Computed values

compound  space group  method  resistivity times mean free path along worst axis [×10⁻¹⁶ Ω m²]
Y8SiTe3Se3  R-3m  r2SCAN+rVV10  56.4